Computed values

[ωB97M-V/SMD//B3LYP-D4 with no outer waters] [Fe(C2H3O2)(H2O)5]+ (solvent: water), octahedral, quintet, ligand bound by 1 carboxyl O; ligand, in any protonation state: acetate: Wiberg bond index (WBI) for Fe–O(carboxyl) = 0.24, Fe–O(water) Wiberg bond order = 0.15
[ωB97M-V/SMD//B3LYP-D4 with no outer waters] aqueous species Fe(C3H7NO2)(OH)(H2O)4²⁺, octahedral, sextet, ligand bound by 1 carboxyl O, protonated at amine N; ligand, in any protonation state: β-alaninate: Wiberg bond index (WBI) for Fe–O(carboxyl) = 0.23, Wiberg bond index (WBI) between Fe and the hydroxo ligand = 0.67, smallest WBI between Fe and a coordinated water molecule = 0.19, Fe–H₂O Wiberg bond order (highest value) = 0.24